Simulation summary

Hf4CN in Cmmm, (010) surface, 11.3 Å film
functional: r²SCAN
surface energy: 2.35 J/m2

CaNiPN in P4/nmm, (100) surface, 5.4 Å film
functional: r²SCAN+rVV10
surface energy: 1.60 J/m2

HfCoSi in P4/nmm, (100) surface, 11.1 Å film
functional: HISS
remark: doubtful: it includes the strain energy of another functional's geometry
surface energy: 2.83 J/m2

AgAuTe in C2/m, monoclinic, (001) surface plane, 22.2 Å film
functional: HSE
remark: doubtful: it includes the strain energy of another functional's geometry
surface energy: 0.22 J/m2